bare, unpassivated (100) TiN, surface Ti atom (bonded to 5 N and H, and to C of the adsorbate; 0.1 Å below the adsorbate-free surface's top heavy atom) beside intact adsorbed GaEt3, θ = 0.86 nm⁻²
functional: r2SCAN+rVV10
length of the shortest titanium–nitrogen bond: 2.04 Å
distance from Ti to its farthest bonded N neighbor: 2.17 Å
internuclear distance of the titanium-hydrogen bond: 2.20 Å
substrate–adsorbate bond distance d(Ti–C): 2.73 Å